Calculated properties

Within rVV10, AgCuAl in P-3m1 is found to have a computed band gap E$_g$ of 0.00 eV.
Within rMS-RPBEl, Ag$_2$ZnSiSTe$_3$ in Cm is found to have a ΔH$_f$ of -0.18 eV atom⁻¹.
Within r²SCAN, CaAuSi$_2$ in P6$_3$/mmc is found to have a computed band gap E$_g$ of 0.00 eV.
Within vdW-DF, AgAuTe2 in C2/m is found to have an electronic density of states near the Fermi level (within about 0.2 eV) of 0.262 states/eV per atom and a mean Fermi speed of 4.553 10⁵ m/s.